According to r2SCAN+U, CoLiO2 (space group R3m, rhombohedral) has a density ρ of 4.94 g cm⁻³ and an energy above the convex hull of competing phases of 62 meV atom⁻¹. Experiment gives CoLiO2 (α-NaFeO2 type, R-3m) a density of 5.1 g/cm³ (theoretical (X-ray) density).
At the r2SCAN+rVV10 level, Bi2PbK (space group P4/mmm, tetragonal) shows an E_form of -0.2 eV per atom.